Computed values

Formula; Functional; Remark; Segregation energy from the same defect in bulk RhAl (negative if bound) [eV]
diffusion of the interstitial C along the Σ3 (111)[1-10] symmetric tilt grain boundary in CsCl-type RhAl; RPBE; not checked against measurements; -1.90